First-principles data

| Crystal | Case | Theory | Remark | Result |
|---|---|---|---|---|
| the gas-phase protolysis Ga(CH3)3 + HN(CH3)2 → Ga(N(CH3)2)(CH3)2 + CH4 | - | ωB97M-V//ωB97X-D3(BJ) | - | 298 K reaction enthalpy -68.1 kJ mol⁻¹; ΔrG(100 °C, 1 bar) -54.5 kJ mol⁻¹; ΔrG(200 °C, 1 bar) -51.0 kJ mol⁻¹; ΔrG(300 °C, 1 bar) -47.6 kJ mol⁻¹; ΔrG(400 °C, 1 bar) -44.2 kJ mol⁻¹ |
| gaseous GaMe2 | name: dimethylgallium | binary-encounter-Bethe (BEB) theory on Hartree-Fock orbitals with an ωB97M-V threshold | this method missed its lab check | maximum total ionisation cross section by electron impact 9.51 Å² |